First-principles data

Within DFT-PBEsol, MnHgBr₂ (space group C2/m) is found to have a ⟨d⟩ from the Br site to its 3 NNs of 2.645 Å.